Hf6PtAl2 [P-62m]
functional: r2SCAN meta-GGA
interband contribution to ε_2 at 0.5 eV: 50
interband contribution to ε_2 at 0.75 eV: 29
interband contribution to ε_2 at 1 eV: 21
interband contribution to ε_2 at 1.25 eV: 18
interband contribution to ε_2 at 1.5 eV: 19
interband contribution to ε_2 at 2 eV: 19

Mg3Ir2In3 [P-62m]
functional: r2SCAN meta-GGA
interband contribution to ε_2 at 3 eV: 13
interband contribution to ε_2 at 5 eV: 4.6